DFT results

Task: estimate the PBE0-D4//rev-vdW-DF2 result for the sublimation 1/2 Al2(C7H17N2)2H4(s) → AlC7H19N2(g) (C7H17N2 has SMILES CN(C)CC(C)(C)C[NH-]) (molecular solid, P21/c, 2 f.u. per primitive cell, assumed isostructural with the gallium analogue) (remark: the same calculation in rev-vdW-DF2 missed its lab check on differences between like compounds).
Answer: static sublimation energy (no vibrations) 112.9 kJ/mol and sublimation enthalpy at 298 K (estimated as the static energy minus 2RT) 108.0 kJ/mol

Task: estimate the r2SCAN-D4//rev-vdW-DF2 result for solid Ru(C14H20Si2) (C14H20Si2 has SMILES C[Si](C)(c1ccc[cH-]1)[Si](C)(C)[c-]1cccc1) (molecular solid, P21/c, 4 f.u. per primitive cell, assumed isostructural with the osmium analogue) (remark: the same calculation in rev-vdW-DF2 missed its lab check on differences between like compounds).
Answer: static sublimation energy (no vibrations) 104.3 kJ/mol, sublimation enthalpy at 298 K (estimated as the static energy minus 2RT) 99.3 kJ/mol and D4 dispersion part of the static sublimation energy 70.1 kJ/mol

Task: estimate the PBE0-D4//rev-vdW-DF2 result for solid Zr(C13H14Si)(NMe2)2 (C13H14Si has SMILES c1c[cH-]c([Si]2(c3cc[cH-]c3)CCC2)c1) (molecular crystal, SG P-1, 2 f.u./primitive cell) (remark: the same calculation in rev-vdW-DF2 missed its lab check on differences between like compounds).
Answer: static sublimation energy (no vibrations) 103.9 kJ/mol, sublimation enthalpy at 298 K (estimated as the static energy minus 2RT) 98.9 kJ/mol and D4 dispersion part of the static sublimation energy 124.2 kJ/mol

Task: estimate the PBE0-D4//rev-vdW-DF2 result for solid Mo(dmamp)2(NtBu)2 (molecular solid, P-1, 2 f.u. per primitive cell, assumed isostructural with the tungsten analogue) (remark: the same calculation in rev-vdW-DF2 missed its lab check on differences between like compounds).
Answer: static sublimation energy (no vibrations) 104.7 kJ/mol, sublimation enthalpy at 298 K (estimated as the static energy minus 2RT) 99.7 kJ/mol and D4 dispersion part of the static sublimation energy 127.9 kJ/mol

Task: estimate the r2SCAN+rVV10//rev-vdW-DF2 result for the sublimation Zn2(C11H17)2(s) → Zn2(C11H17)2(g) (C11H17 has SMILES CCc1c(C)c(C)[c-](C)c1C) (molecular crystal, space group P-1, 2 formula units per primitive cell) (remark: the same calculation in rev-vdW-DF2 missed its lab check on differences between like compounds).
Answer: static sublimation energy (no vibrations) 151.0 kJ/mol and sublimation enthalpy at 298 K (estimated as the static energy minus 2RT) 146.0 kJ/mol

Q: What does r2SCAN-D4//rev-vdW-DF2 give for solid Hf(C6H10NO)2(NEt2)2 (C6H10NO has SMILES CN=C(C)C=C(C)[O-]) (molecular solid, C2/c, 2 f.u. per primitive cell, assumed isostructural with the zirconium analogue) (remark: the same calculation in rev-vdW-DF2 missed its lab check on differences between like compounds)?
A: The static sublimation energy (no vibrations) is 119.8 kJ/mol, the sublimation enthalpy at 298 K (estimated as the static energy minus 2RT) is 114.8 kJ/mol and the D4 dispersion part of the static sublimation energy is 82.4 kJ/mol.

Q: What does PBE0-D4//rev-vdW-DF2 give for solid Hf(C5H5)2(CH6B)2 (CH6B has SMILES [BH3-]C) (molecular crystal, space group Pna21, 4 formula units per primitive cell, hypothetical packing copied from the Zr analogue) (remark: the same calculation in rev-vdW-DF2 missed its lab check on differences between like compounds)?
A: The static sublimation energy (no vibrations) is 101.5 kJ/mol, the sublimation enthalpy at 298 K (estimated as the static energy minus 2RT) is 96.6 kJ/mol and the D4 dispersion part of the static sublimation energy is 98.7 kJ/mol.

Task: estimate the PBE0-D4//rev-vdW-DF2 result for solid Ru(C12H13)(C5H5) (C12H13 has SMILES C1=CC(CCc2ccc[cH-]2)=CC1) (ordered model of a disordered molecular solid, space group P21/c, 4 formula units in the primitive cell, assumed isostructural with the iron analog) (remark: the same calculation in rev-vdW-DF2 missed its lab check on differences between like compounds).
Answer: static sublimation energy (no vibrations) 115.9 kJ/mol, sublimation enthalpy at 298 K (estimated as the static energy minus 2RT) 110.9 kJ/mol and D4 dispersion part of the static sublimation energy 121.2 kJ/mol

Q: What does r2SCAN-D4//rev-vdW-DF2 give for solid Ni(C5H5)2 (molecular crystal, space group P21/c, 2 formula units per primitive cell, an ordered model of a disordered crystal) (remark: the same calculation in rev-vdW-DF2 missed its lab check on differences between like compounds)?
A: The static sublimation energy (no vibrations) is 76.4 kJ/mol, the sublimation enthalpy at 298 K is 70.2 kJ/mol and the D4 dispersion part of the static sublimation energy is 46.4 kJ/mol.

Task: estimate the r2SCAN-D4//rev-vdW-DF2 result for solid Zr(C4H9Se)2(C5H5)2 (C4H9Se has SMILES CC(C)(C)[Se-]) (molecular solid, space group P41212, 4 formula units in the primitive cell) (remark: the same calculation in rev-vdW-DF2 missed its lab check on differences between like compounds).
Answer: static sublimation energy (no vibrations) 122.3 kJ/mol, sublimation enthalpy at 298 K 116.7 kJ/mol and D4 dispersion part of the static sublimation energy 76.2 kJ/mol

Q: What does rev-vdW-DF2 give for the sublimation 1/2 Al2(C5H9O2)2(Et)4(s) → AlC9H19O2(g) (C5H9O2 has SMILES [O-]CC1CCCO1) (molecular crystal, SG P21/c, 4 f.u./primitive cell) (remark: this method missed its lab check on differences between like compounds; this functional's sublimation energies depend on the pseudopotentials)?
A: The static sublimation energy (no vibrations) is 153.3 kJ/mol and the sublimation enthalpy at 298 K (estimated as the static energy minus 2RT) is 148.4 kJ/mol.

Q: What does r2SCAN+rVV10//rev-vdW-DF2 give for solid MgNb2(C2H6O)2(OEt)12 (C2H6O has SMILES CCO) (molecular crystal, space group P-1, 1 formula unit per primitive cell, an ordered model of a disordered crystal) (remark: the same calculation in rev-vdW-DF2 missed its lab check on differences between like compounds)?
A: The static sublimation energy (no vibrations) is 184.6 kJ/mol and the sublimation enthalpy at 298 K (estimated as the static energy minus 2RT) is 179.7 kJ/mol.

Task: estimate the rev-vdW-DF2 result for solid Al(iPr-amd)2Cl (molecular crystal, space group C2/c, 2 formula units per primitive cell, hypothetical packing copied from the Ga analogue) (remark: this method missed its lab check on differences between like compounds; this functional's sublimation energies depend on the pseudopotentials).
Answer: static sublimation energy (no vibrations) 142.2 kJ/mol, sublimation enthalpy at 298 K (estimated as the static energy minus 2RT) 137.3 kJ/mol, energy to separate the crystal into unrelaxed molecules 152.9 kJ/mol and energy change of a free molecule on relaxing from its shape in the crystal -10.7 kJ/mol

Task: estimate the r2SCAN-D4//rev-vdW-DF2 result for solid Rh(C15H21Si) (C15H21Si has SMILES CC1=C(C)C(C[Si](C)(C)c2ccc[cH-]2)=C1C) (molecular solid, P-1, 4 f.u. per primitive cell, assumed isostructural with the cobalt analogue) (remark: the same calculation in rev-vdW-DF2 missed its lab check on differences between like compounds).
Answer: static sublimation energy (no vibrations) 98.5 kJ/mol, sublimation enthalpy at 298 K (estimated as the static energy minus 2RT) 93.6 kJ/mol and D4 dispersion part of the static sublimation energy 65.5 kJ/mol

Q: What does r2SCAN-D4//rev-vdW-DF2 give for solid Ca(C9H10BN6)2 (C9H10BN6 has SMILES c1cnn([BH-](n2cccn2)n2cccn2)c1) (molecular solid, P21/c, 4 f.u. per primitive cell, assumed isostructural with the strontium analogue) (remark: the same calculation in rev-vdW-DF2 missed its lab check on differences between like compounds)?
A: The static sublimation energy (no vibrations) is 152.8 kJ/mol, the sublimation enthalpy at 298 K (estimated as the static energy minus 2RT) is 147.9 kJ/mol and the D4 dispersion part of the static sublimation energy is 102.9 kJ/mol.

Task: estimate the rev-vdW-DF2 result for solid Zn(hfac)2 (ordered representation of a disordered molecular crystal, in space group C2/c, primitive cell containing 4 formula units) (remark: this method missed its lab check on differences between like compounds; this functional's sublimation energies depend on the pseudopotentials).
Answer: static sublimation energy (no vibrations) 109.7 kJ/mol, sublimation enthalpy at 298 K 104.0 kJ/mol, energy to separate the crystal into unrelaxed molecules 116.4 kJ/mol and energy change of a free molecule on relaxing from its shape in the crystal -6.7 kJ/mol

Q: What does r2SCAN-D4//rev-vdW-DF2 give for solid Co(C12H20P)(acac) (C12H20P has SMILES CC(C)(C)c1ccc(C(C)(C)C)[p-]1) (molecular crystal, SG P-1, 2 f.u./primitive cell) (remark: the same calculation in rev-vdW-DF2 missed its lab check on differences between like compounds)?
A: The static sublimation energy (no vibrations) is 116.1 kJ/mol, the sublimation enthalpy at 298 K (estimated as the static energy minus 2RT) is 111.2 kJ/mol and the D4 dispersion part of the static sublimation energy is 77.8 kJ/mol.

Task: estimate the PBE0-D4//rev-vdW-DF2 result for solid W(C5Me5)(C4H6)(NO) (C4H6 has SMILES C=CC=C) (molecular solid, P21/c, 4 f.u. per primitive cell, assumed isostructural with the molybdenum analogue) (remark: the same calculation in rev-vdW-DF2 missed its lab check on differences between like compounds).
Answer: static sublimation energy (no vibrations) 106.5 kJ/mol, sublimation enthalpy at 298 K (estimated as the static energy minus 2RT) 101.5 kJ/mol and D4 dispersion part of the static sublimation energy 101.9 kJ/mol

Q: What does rev-vdW-DF2 give for the sublimation Zn2(C6H10NS2)4(s) → Zn2(C6H10NS2)4(g) (C6H10NS2 has SMILES S=C([S-])N1CCCCC1) (molecular solid, P-1, 1 f.u. per primitive cell) (remark: this method missed its lab check on differences between like compounds; this functional's sublimation energies depend on the pseudopotentials)?
A: The static sublimation energy (no vibrations) is 275.0 kJ/mol, the sublimation enthalpy at 298 K (estimated as the static energy minus 2RT) is 270.1 kJ/mol, the energy to separate the crystal into unrelaxed molecules is 282.9 kJ/mol and the energy change of a free molecule on relaxing from its shape in the crystal is -7.9 kJ/mol.

Q: What does rev-vdW-DF2 give for solid BiBr3 (molecular crystal, space group P21/c, 4 formula units per primitive cell) (remark: this method missed its lab check on differences between like compounds; the crystal's bond lengths may be wrong, to judge by measurements; the molecule's bonding changes as it leaves the crystal; this functional's sublimation energies depend on the pseudopotentials)?
A: The static sublimation energy (no vibrations) is 130.5 kJ/mol, the sublimation enthalpy at 298 K is 125.6 kJ/mol, the energy to separate the crystal into unrelaxed molecules is 238.5 kJ/mol and the energy change of a free molecule on relaxing from its shape in the crystal is -108.0 kJ/mol.

Q: What does r2SCAN+rVV10//rev-vdW-DF2 give for the sublimation Ga2(C4H11N2)2(Me)4(s) → Ga2(C4H11N2)2(Me)4(g) (C4H11N2 has SMILES CC(C)(C)N[NH-]) (molecular crystal, space group Pca21, 4 formula units per primitive cell, an ordered model of a disordered crystal) (remark: the same calculation in rev-vdW-DF2 missed its lab check on differences between like compounds)?
A: The static sublimation energy (no vibrations) is 126.2 kJ/mol and the sublimation enthalpy at 298 K (estimated as the static energy minus 2RT) is 121.3 kJ/mol.

Q: What does r2SCAN-D4//rev-vdW-DF2 give for solid Hf(C17H29)(C7H7) (C17H29 has SMILES CC(C)c1c[c-](C(C)C)c(C(C)C)c1C(C)C, C7H7 has SMILES C1=CC=C[CH-]C=C1) (molecular solid, P21/c, 4 f.u. per primitive cell, assumed isostructural with the zirconium analogue) (remark: the same calculation in rev-vdW-DF2 missed its lab check on differences between like compounds)?
A: The static sublimation energy (no vibrations) is 117.8 kJ/mol, the sublimation enthalpy at 298 K (estimated as the static energy minus 2RT) is 112.8 kJ/mol and the D4 dispersion part of the static sublimation energy is 80.7 kJ/mol.

Q: What does r2SCAN+rVV10//rev-vdW-DF2 give for solid Cr(CH2SiMe3)4 (CH2SiMe3 has SMILES C[Si](C)(C)[CH2-]) (ordered representation of a disordered molecular crystal, in space group C2/c, primitive cell containing 2 formula units) (remark: the same calculation in rev-vdW-DF2 missed its lab check on differences between like compounds)?
A: The static sublimation energy (no vibrations) is 104.8 kJ/mol and the sublimation enthalpy at 298 K (estimated as the static energy minus 2RT) is 99.9 kJ/mol.

Q: What does r2SCAN-D4//rev-vdW-DF2 give for solid Ru(C18H24) (C18H24 has SMILES CC(C)C(c1ccc[cH-]1)C([c-]1cccc1)C(C)C) (molecular solid, space group P21, 2 formula units in the primitive cell) (remark: the same calculation in rev-vdW-DF2 missed its lab check on differences between like compounds)?
A: The static sublimation energy (no vibrations) is 111.0 kJ/mol, the sublimation enthalpy at 298 K (estimated as the static energy minus 2RT) is 106.1 kJ/mol and the D4 dispersion part of the static sublimation energy is 72.3 kJ/mol.